Calculated properties

We ran DFT-PBEsol on BiCuTe2 (space group R3m) and found that its G is 18 GPa and its Young's modulus is 49 GPa.
We ran r²SCAN+U on TlCoAsO4 (space group P21) (remark: the magnetic order is undecided) and found that its net magnetic moment μ is 0.00 μB per atom.
When monoclinic ordered Au3Sn3.5Si1.5P6 (space group C2) is calculated with r²SCAN+rVV10, the G is 36 GPa and the Young's modulus is 95 GPa.
We ran r²SCAN+U on orthorhombic Cs4FeRuO6 (space group Amm2) (remark: the magnetic order is undecided) and found that its net magnetic moment μ is 0.33 μB per atom.
When tetragonal Zr2(BO4)(PO4) (space group I-4m2) is calculated with DFT-r2SCAN, the computed bandgap energy is 3.98 eV.
When hexagonal Na3BaCa3(0001) (space group P-6m2) is calculated with DFT-r2SCAN, the workfunction is 2.61 eV.
We ran DFT-PBEsol on Cr5C4N (space group Amm2) and found that its volume per atom is 8.0 A^3/atom.
When Al2WO6 (space group P6/mcc) is calculated with r²SCAN0, the formation energy from the elements is -2.67 eV per atom.
We ran DFT-HSE06 on ZnGeP2 (space group Pna21) and found that its net magnetic moment μ is 0.00 μB per atom.
We ran linear response in PBEsol on tetragonal scandium monotelluride (space group P4/nmm) and found that its electron-phonon mass enhancement parameter λ is 0.43.
We ran DFT-r2SCAN on Ba2LaGaTe3Se2 (space group Ima2) and found that its density is 5.71 g/cm³, its ΔE vs. competing phases is 92 meV per atom and its cohesive energy Ec is 4.20 eV per atom.
We ran DFT-r2SCAN on MnP-type nickel germanide and found that its minimum eigenvalue of the electron-phonon resistivity tensor ρe-ph at 300 K is 9.76 micro-ohm cm.
When orthorhombic RaSiO3 (space group P212121) (temperature: 300) is calculated with Boltzmann equation in r²SCAN, the average phonon broadening relative to mode frequency at 300 K from the BTE with the r2SCAN functional is 21.86 %.
When cubic Tl3TaO4(310) (space group I-43m) is calculated with DFT-r2SCAN (remark: perhaps lowered by a distortion), the E_surf is 0.18 J m⁻².
We ran DFT-r2SCAN on orthorhombic Na2SeS4 (space group Pnma) and found that its G is 9 GPa and its Young's modulus is 23 GPa.
When trigonal MoB2S4 (space group P3) is calculated with r²SCAN+rVV10, the formation energy from the elements is -0.68 eV per atom.